Computed values

LAK on r²SCAN geometries run on a-InGaZnO4, O atom (bonded to 2 In, 1 Ga and 1 Zn; 2.72 Å from the defect) at an O vacancy (charge +2; the missing O was bonded to 1 In and 3 Zn; nearest metals Zn at 2.2 Å, In at 2.2 Å, Zn at 2.4 Å, Zn at 2.5 Å and Zn at 3.3 Å) (remark: such values missed their lab check; a learned potential made the glass) finished: ¹⁷O quadrupolar coupling constant C_Q = -2.81 MHz